First-principles data

We ran r²SCAN on SmCoSi₂ (Cmcm) and found that its reflectance dip wavelength is 430 nm and its dip reflectance is 39 %.

We ran r²SCAN on La₆CoSn₂ (Fm-3m) and found that its reflectance dip wavelength is 530 nm and its dip reflectance is 43 %.

We ran r²SCAN on KAu3Si2 (C2/m) and found that its reflectance dip wavelength is 440 nm and its dip reflectance is 41 %.

We ran r²SCAN on Ca₂Au₅Ge₂ (P4/mmm) and found that its reflectance dip wavelength is 600 nm and its dip reflectance is 56 %.